Crystal; Space group; System; Functional; Remark; Result
hexachlorobenzene (C6Cl6); -; -; HSE06+D3(BJ); doubtful; orientationally averaged effective hole mass (harmonic average) 2.077 m_0
Bi2Sn3Sb6; #160; under an applied pressure of 1 GPa; PET-MAD-S 1.6 (machine-learned potential); -; atomic volume 30 Å3/atom